Calculated properties

We ran rVV10 on BiO<sub>2</sub> (P4<sub>2</sub>/mnm) (remark: doubtful: it includes the strain energy of another functional's geometry) and found that its energy of formation is -1.15 eV/atom.
When In<sub>2</sub>GaAlN<sub>4</sub> (Pm) (uniaxial [010] strain of +2%) is calculated with PBEsol, the volume is 13.3 Å³/atom.
In the lab, Ge (Fd-3m) shows a transverse speed of sound of 3.1 km/s (293 K) and a Debye temperature of 374 K (pure). We ran PBE on diamond-cubic Ge (Fd-3m) and found that its transverse speed of sound in a polycrystal is 2.952 km/s and its elastic Debye temperature is 336.8 K.
We ran PBEsol on Mo<sub>3</sub>SiO<sub>4</sub> (Imm2) and found that its volume is 10.9 Å³/atom.